DFT results

| formula | method | remark | formation energy referenced to solid Ir and gas-phase CH<sub>4</sub> and H<sub>2</sub> [eV] |
|---|---|---|---|
| Ir(100) with adsorbed Ir(CH<sub>2</sub>CHCH<sub>2</sub>)<sub>2</sub> | RPBE//rev-vdW-DF2 | the same calculation in rev-vdW-DF2 missed its lab check | 5.88 |